Compound	Space group	System	Functional	Remark	Result	lab value
MgZnSn2O6	R3	-	DFT (PBEsol)	-	θ_D from the mean sound velocity 478.4 K	-
tetragonal Y2PCl3	#123	S_P defect, 1/4 substitution	DFT (PBEsol)	-	unit-cell parameter a 5.456 Å; unit-cell parameter c 5.228 Å; average of the 4 shortest interatomic distances from the doping site 2.769 Å; relative change in mean atomic volume -0.608 %	-
monoclinic W4Mo	#12	(110) slab, 12.7-Å-thick slab	DFT (r2SCAN)	doubtful: it includes the strain energy of another functional's geometry	surface energy per unit area 3.7 J/m²	-
hexagonal CoTe	#194	Fe_Co defect, with 25% iron	DFT (PBEsol)	doubtful: the average over energy may be far from the value at the Fermi level itself, and can even change the other way	density of states N(E) averaged over approximately E_F ± 0.4 eV 0.901 states/eV per atom	-
monoclinic AlCl3	#12	Zn_Al defect, doped with 25% zinc and biaxially strained by -1.5% in the (001) plane	PBE+D3(BJ)	-	unit-cell parameter a 5.846 Å; b-axis lattice constant 10.12 Å; unit-cell parameter c 6.154 Å; average of the 6 shortest interatomic distances from the doping site 2.413 Å; relative change in mean atomic volume 0.106 %	-
triclinic Al5In3Ga4As12	#1	-	PBE+D4	doubtful: it includes the strain energy of another functional's geometry	energy of mixing ΔE_mix (reference states: In2GaAs3 and Al2GaAs3, both in space group Cm) 4.387 meV/atom	-
monoclinic GeSi2N4	#6	neutral Vac_Ge defect (site 1 of 2), 28-atom simulation cell	DFT (r2SCAN)	-	net spin magnetization integrated over the cell 4 μB; maximum site-projected spin moment 0.759 μB	-
hexagonal MgYTl	#189	(10-10) slab, 19.6-Å-thick slab	DFT-LDA	doubtful: it includes the strain energy of another functional's geometry	surface energy per unit area 1.4 J/m²	-
bcc Au	-	-	DFT (PBE)	-	unit-cell parameter a 3.303 Å	-
monoclinic Al3Ga3As4Sb2	#8	(010) slab, 6.3-Å-thick slab	DFT (r2SCAN)	-	electron affinity 4.7 eV	-
rhombohedral SnSb2Te4	#166	sheet, 1 layer thick	rev-vdW-DF2	-	VBM depth below vacuum 5.1 eV	-
hexagonal In3Sr	#194	(0001) slab, 7.5-Å-thick slab	DFT (PBEsol)	-	work function φ 3.1 eV	-
hexagonal CaPt5	#191	Zr_Ca defect, 1/6 substitution	DFT (PBEsol)	-	unit-cell parameter a 5.290 Å; unit-cell parameter c 4.393 Å; average of the 18 shortest interatomic distances from the doping site 3.321 Å; relative change in mean atomic volume -0.404 %	-
alpha-PbO2-type GeO2	#60	Ag_Ge defect, 1/8 substitution	HSEsol	-	calculated width of the largest electronic gap close to E_F 1.344 eV; calculated gap between the highest occupied and lowest unoccupied levels 1.076 eV; net spin magnetization integrated over the cell 1 μB; maximum site-projected spin moment 0.351 μB	undoped GeO2 (amorphous): optical gap 5.6 eV (absorption edge, fused glass)
tetragonal MgF2	-	(100) slab, 11.6-Å-thick slab	HSE06@PBE	-	calculated minimum direct energy gap 8.887 eV	bulk MgF2 (P42/mnm): band gap 12.0 eV
trigonal AlGaP2	#156	neutral Vac_P defect (next to 3 Al and 1 Ga), 32-atom simulation cell	DFT (PBE)	-	average outward movement of the atoms coordinating the defect site -0.116 Å; maximum atomic displacement in the host lattice 0.400 Å	-